Computed values

Compound & System & Method & Remark & Quadrupole coupling C_Q of ¹¹⁵In [MHz] \\
\hline
amorphous InGaZnO4 (cooled at 3 K/ps) & In atom (bonded to 5 O; to 6 O without the defect; 2.70 Å from the defect) at an O vacancy (charge +2; the missing O was bonded to 3 In; nearest metals In at 2.3 Å, In at 2.6 Å, In at 2.7 Å, Ga at 2.8 Å and Ga at 3.1 Å) & LAK on r2SCAN geometries & such values missed their lab check, which had only other elements; a learned potential made the glass & -166 \\